First-principles data

crystal  symmetry  case  theory  result
Nb4W3  R-3m  -  WC  DOS within ~0.2 eV of EF 0.777 states/eV per atom
ZrPd2Si2  Cmc21  (010) surface, 16.8 Å film  r²SCAN  work function φ 4.4 eV